[r2SCAN] TbIrGa(101) surface (Pnma): adsorption energy of the undissociated CH4 molecule with the r²SCAN meta-GGA = -0.21 eV
[r2SCAN] Sc2NiGa (Fm-3m), (110) surface: adsorption energy of the undissociated CH4 molecule with the r²SCAN meta-GGA = -0.16 eV